Computed values

With DFT (PBEsol), we obtain for AlGa3PAs2Sb (space group P1) a mh* (harmonic average over directions) of 0.131 mₑ and an excess enthalpy over a mechanical mixture of I-4 Ga4PAs2Sb and I-4 Al4PAs2Sb of 3.038 meV/atom.